First-principles data

MnRh2Zn [P4/mmm] by DFT (r2SCAN) → zz component of the Zn electric-field-gradient tensor in its principal axis system -0.55 ×10²¹ V/m², EFG asymmetry parameter η at the Zn site 0.16, size of the Zn NMR quadrupolar coupling CQ 1.61 MHz, highest pure quadrupole resonance frequency of zinc 0.482 MHz